Relaxed structures from a DFT study of these cases:
- atomic H on the Si/Ti-terminated Ti5Si3(0001) surface; 2.1 H atoms/nm²
- subsurface interstitial H under the Si/Ti-terminated Ti5Si3(0001) surface; 2.1 H atoms/nm²
- inward diffusion of H at the Si/Ti-terminated Ti5Si3(0001) surface; 2.1 H atoms/nm²
- outward diffusion of H at the Si/Ti-terminated Ti5Si3(0001) surface; 2.1 H atoms/nm²
- the transition state for diffusion of H into the Si/Ti-terminated Ti5Si3(0001) surface; 2.1 H atoms/nm²

They can include metastable forms, forms that only their symmetry keeps from distorting, and reference structures, such as a clean host or a free molecule. Many lattices were held, and may come from another functional. Learned potentials proposed many of the starting structures, and made any amorphous part.

A slab (1 H, 18 Si and 28 Ti atoms), relaxed in rev-vdW-DF2 with the first 16 atoms held:
47
Lattice="7.4436 0 0 -3.7218 6.4463 0 0 0 26.3" pbc="T T F"
Si 2.915 0 5.5
Ti 5.585 0 5.5
Ti 0.929 1.609 5.5
Si -1.458 2.524 5.5
Si 2.264 3.922 5.5
Ti -2.793 4.837 5.5
Ti 3.722 2.149 6.776
Ti 0 4.298 6.776
Ti 1.858 0 8.052
Si 4.529 0 8.052
Ti -0.929 1.609 8.052
Si 1.458 2.524 8.052
Si -2.264 3.922 8.052
Ti 2.793 4.837 8.052
Ti 3.722 2.149 9.328
Ti 0 4.298 9.328
Si 2.921 0.001 10.607
Ti 5.598 0.005 10.6
Ti 0.919 1.599 10.602
Si -1.466 2.539 10.621
Si 2.261 3.915 10.591
Ti 4.639 4.853 10.59
Ti 3.708 2.147 11.881
Ti 0.023 4.304 11.871
Si -2.224 3.907 13.087
Ti 2.783 4.855 13.125
Si 4.514 -0.001 13.157
Ti 6.511 1.599 13.18
Si 1.451 2.527 13.158
Ti -1.875 6.445 13.173
Ti 3.708 2.134 14.441
Ti -0.007 4.295 14.441
H 3.565 3.967 14.544
Ti 5.587 0 15.711
Ti 0.9 1.573 15.682
Si 5.957 2.547 15.702
Ti -2.801 4.86 15.739
Si -0.788 6.445 15.711
Si 2.163 3.871 15.811
Ti 3.724 2.152 17.169
Ti -0.07 4.319 17.18
Ti 1.855 0.016 18.092
Ti 6.476 1.639 18.094
Ti 2.761 4.832 18.104
Si 1.417 2.517 18.248
Si 4.545 0.006 18.307
Si 5.125 3.969 18.343

A slab (1 H, 18 Si and 28 Ti atoms), relaxed in rev-vdW-DF2 with the first 16 atoms held:
47
Lattice="7.4436 0 0 -3.7218 6.4463 0 0 0 26.3" pbc="T T F"
Si 2.915 0 5.5
Ti 5.585 0 5.5
Ti 0.929 1.609 5.5
Si -1.458 2.524 5.5
Si 2.264 3.922 5.5
Ti -2.793 4.837 5.5
Ti 3.722 2.149 6.776
Ti 0 4.298 6.776
Ti 1.858 0 8.052
Si 4.529 0 8.052
Ti -0.929 1.609 8.052
Si 1.458 2.524 8.052
Si -2.264 3.922 8.052
Ti 2.793 4.837 8.052
Ti 3.722 2.149 9.328
Ti 0 4.298 9.328
Si 2.923 0 10.604
Ti 5.599 0 10.601
Ti 0.922 1.598 10.602
Si -1.462 2.531 10.604
Si 2.26 3.915 10.603
Ti -2.799 4.849 10.602
Ti 3.722 2.149 11.875
Ti 0 4.297 11.875
Si 4.522 0 13.146
Si 1.461 2.53 13.148
Si -2.261 3.916 13.148
Ti 1.851 0 13.163
Ti -0.925 1.602 13.162
Ti 2.797 4.844 13.162
Ti 3.722 2.148 14.435
Ti 0 4.298 14.435
Si 2.942 0 15.725
Ti 5.605 -0.001 15.663
Ti 0.919 1.591 15.664
Si -1.471 2.547 15.724
Si 2.251 3.898 15.724
Ti -2.803 4.855 15.664
Ti 3.722 2.149 17.146
Ti 0 4.297 17.147
Ti 1.779 0 18.097
Ti -0.888 1.539 18.097
Ti 2.833 4.907 18.097
Si 1.465 2.536 18.245
Si -2.257 3.909 18.246
Si 0.792 6.446 18.245
H 0 0 18.899

A slab (1 H, 18 Si and 28 Ti atoms), relaxed in rev-vdW-DF2 with the first 16 atoms held:
47
Lattice="7.4436 0 0 -3.7218 6.4463 0 0 0 26.3" pbc="T T F"
Si 2.915 0 5.5
Ti 5.585 0 5.5
Ti 0.929 1.609 5.5
Si -1.458 2.524 5.5
Si 2.264 3.922 5.5
Ti -2.793 4.837 5.5
Ti 3.722 2.149 6.776
Ti 0 4.298 6.776
Ti 1.858 0 8.052
Si 4.529 0 8.052
Ti -0.929 1.609 8.052
Si 1.458 2.524 8.052
Si -2.264 3.922 8.052
Ti 2.793 4.837 8.052
Ti 3.722 2.149 9.328
Ti 0 4.298 9.328
Si 2.923 0 10.603
Ti 5.6 0 10.594
Ti 0.922 1.597 10.594
Si -1.461 2.531 10.603
Si 2.26 3.915 10.603
Ti -2.8 4.85 10.594
Ti 3.722 2.149 11.874
Ti 0 4.298 11.874
Si 4.52 0 13.145
Si 1.462 2.532 13.145
Si -2.26 3.915 13.145
Ti 1.862 0 13.161
Ti -0.931 1.613 13.161
Ti 2.791 4.834 13.161
H 0 0 14.412
Ti 3.722 2.149 14.425
Ti 0 4.298 14.425
Si 2.945 0 15.694
Ti 5.599 0 15.684
Ti 0.923 1.598 15.685
Si -1.472 2.55 15.694
Si 2.25 3.896 15.694
Ti -2.799 4.849 15.684
Ti 3.722 2.149 17.137
Ti 0 4.297 17.137
Ti 1.885 0 18.078
Ti -0.942 1.632 18.078
Ti 2.78 4.814 18.078
Si 4.568 0 18.269
Si 1.438 2.49 18.269
Si -2.284 3.955 18.269

A slab (1 H, 18 Si and 28 Ti atoms), relaxed in rev-vdW-DF2 with the first 16 atoms held:
47
Lattice="7.4436 0 0 -3.7218 6.4463 0 0 0 26.3" pbc="T T F"
Si 2.915 0 5.5
Ti 5.585 0 5.5
Ti 0.929 1.609 5.5
Si -1.458 2.524 5.5
Si 2.264 3.922 5.5
Ti -2.793 4.837 5.5
Ti 3.722 2.149 6.776
Ti 0 4.298 6.776
Ti 1.858 0 8.052
Si 4.529 0 8.052
Ti -0.929 1.609 8.052
Si 1.458 2.524 8.052
Si -2.264 3.922 8.052
Ti 2.793 4.837 8.052
Ti 3.722 2.149 9.328
Ti 0 4.298 9.328
Si 2.923 0 10.603
Ti 5.6 0 10.599
Ti 0.922 1.597 10.599
Si -1.461 2.531 10.603
Si 2.26 3.915 10.603
Ti -2.8 4.849 10.599
Ti 3.722 2.149 11.875
Ti 0 4.297 11.875
Si 4.521 0 13.148
Si 1.461 2.531 13.148
Si -2.261 3.916 13.148
Ti 1.85 0 13.16
Ti -0.925 1.602 13.16
Ti 2.797 4.845 13.16
Ti 3.722 2.149 14.429
Ti 0 4.298 14.429
Si 2.95 0 15.695
Ti 5.599 0 15.679
Ti 0.922 1.597 15.679
Si -1.475 2.555 15.695
Si 2.247 3.891 15.695
Ti -2.8 4.849 15.678
H 0 0 16.905
Ti 3.722 2.149 17.15
Ti 0 4.297 17.15
Ti 1.864 -0.001 18.076
Ti -0.932 1.613 18.076
Ti 2.79 4.832 18.076
Si 4.562 0 18.276
Si 1.441 2.495 18.275
Si -2.281 3.951 18.277
